First-principles data

r2SCAN+rVV10 predicts that rhombohedral Tl₂BrF [#166] has a magnetic moment per atom of 0.00 μB/atom.
Our DFT code (r2SCAN) predicts that the Sc-first Y₃Si₅/Si interface with 1/3 Ga in plane 1 and a doping concentration of 2.5 × 10²⁰ cm⁻³ has a ΦBn of 0.355 eV, a penetration of EF into the bands of the slab of 0.00 eV and a log10 of ρc for the p-type contact of -8.56 Ω cm².
hybrid DFT (HSE06) gives monoclinic Cs₂LaGaS₄ [#5] a calculated smallest direct band-gap energy Eg,dir of 3.47 eV, a D_calc of 3.28 g/cm³ and a formation energy with respect to competing phases of 172 meV per atom.
DFT (r2SCAN) gives orthorhombic BeSi₂O₅ [#37] a calculated smallest direct band-gap energy Eg,dir of 6.82 eV.
VASP (PBE) gives fluorine on the Si(111) surface strained by −1.2% a ΔE of the grafting reaction of -0.837 eV per site.
r2SCAN+rVV10 predicts that trigonal PbTiGeO₆ [#149] has an average volume per atom of 11.1 Å^3/atom.
r2SCAN, with faces that a learned potential relaxed and DFT didn't gives trigonal MgZr [#164] (face: (0 0 1)) a nanoparticle formation energy ΔEf at a size of 5 nm, using slab models relaxed only with a machine-learned interatomic potential of 0.259 eV/atom.
Our DFT code (r2SCAN, Freysoldt) predicts that carbon in +2%-strained Al₃₆Ga₁₂N₄₈ has a depth of the thermodynamic transition level ε(+/−) of 0.826 eV and an effective correlation energy U of 0.485 eV.
hybrid DFT (HSE06) gives monoclinic ThTeCl₂ [#11] a calculated smallest direct band-gap energy Eg,dir of 2.41 eV.
DFT (r2SCAN) gives Sr3H2(BH4)2F2 [P21/c] a magnetic moment per atom of 0.00 μB/atom.
VASP and PySCF (embedded CASSCF) gives Cs2NaScF6:Cr³⁺ an E_abs(⁴T_2) of 1.721 eV, a Stokes shift ΔES(⁴T_2) of 0.342 eV and a luminescence energy of 1.378 eV.
r2SCAN+rVV10 gives orthorhombic SrAlH₅ [#40] a formation energy of -0.42 eV/atom.
r2SCAN+rVV10 predicts that monoclinic AlVO₄ (aluminum vanadate) [#12] has a formation energy of -2.89 eV/atom.
hybrid DFT (HSE06) predicts that tetragonal Mg₃Ti₂O₅ [#139] has a calculated bandgap of 0.00 eV.
DFT (r2SCAN) predicts that rhombohedral SrCa₂Ni₉ [#166] has a D_calc of 6.62 g/cm³, a formation energy with respect to competing phases of 26 meV per atom, an energy of cohesion of 4.05 eV/atom and an electronic DOS g(EF) of 0.69 per eV per atom.
r2SCAN+U, scaled to measurement gives monoclinic Sr₂ZnF₆ [#15] an Eem(Mn²⁺) from r²SCAN+U of 2.11 eV.
DFT (r2SCAN) gives orthorhombic Cs₅GdO₄ [#59] an average volume per atom of 29.1 Å^3/atom.
RPBE predicts that the (1 1 0) facet of tetragonal UNiC₂ [#129] has an energy of nitrogen adsorption with the revised Perdew–Burke–Ernzerhof (RPBE) functional of -0.32 eV.
r2SCAN+rVV10 gives GaAl4Ge3Te4 [Pmn21] a formation energy of -0.28 eV/atom.
VASP (PBEsol with hybrid band edges) gives GaP doped to 10^19.85 cm⁻³ with zinc and grown at 1000 °C with the anion chemical potential a fraction 0.55 of the way from the anion-poor to the anion-rich limit a log₁₀(p/cm⁻³) of 19.47, an acceptor ionisation energy of 0.0451 eV and a thermodynamic supersaturation of -0.0509 eV.
VASP (PBEsol with hybrid band edges) gives SnSe doped to 10^18.44 cm⁻³ with thallium and grown at 250 °C with the anion chemical potential a fraction 1 of the way from the anion-poor to the anion-rich limit a log₁₀(p/cm⁻³) of 18.44.
DFT (r2SCAN) predicts that Rh3TeS [R3] has a D_calc of 8.82 g/cm³, a formation energy with respect to competing phases of 119 meV per atom, an energy of cohesion of 4.59 eV/atom and an electronic DOS g(EF) of 0.66 per eV per atom.
DFT (r2SCAN) gives the (0 0 1) facet of monoclinic CsTaNbS₄ [#11] a surface energy γ of 0.27 J/m^2.
hybrid DFT (HSE06) predicts that trigonal ThSnI₆ [#163] has a calculated bandgap of 2.34 eV.
DFT (r2SCAN) predicts that rhombohedral Na₂TiTeO₆ [#146] has an elongation of the Wulff shape of 1.
r2SCAN+rVV10 predicts that hexagonal Mo₂N₃ [#187] has an average volume per atom of 9.7 Å^3/atom.
r2SCAN+rVV10 predicts that WC-type zirconium monotelluride has a D_calc of 7.57 g/cm³, a formation energy with respect to competing phases of -53 meV per atom, an energy of cohesion of 5.32 eV/atom and an electronic DOS g(EF) of 0.12 per eV per atom.
DFT (r2SCAN) gives Ti2Pt3Al8 [P4/mmm] an average volume per atom of 16.9 Å^3/atom.
DFT (r2SCAN) predicts that tetragonal Gd₂Cu₃Sn₆ [#107] has an average volume per atom of 22.6 Å^3/atom.
PBE in a virtual crystal gives strained W–6Os (glide component −0.6%, normal component +1%) a shear modulus of 152 GPa, a tetragonal shear modulus C′ of 157 GPa and a Peierls stress of 0.699 GPa.
DFT (r2SCAN) gives the (1 0 0) facet of tetragonal Y₂MgGa₂ [#127] a surface energy γ of 1.33 J/m^2.
DFT (r2SCAN) gives Ac8(AsO3)7(AsO4) [Pm] an average volume per atom of 15.2 Å^3/atom.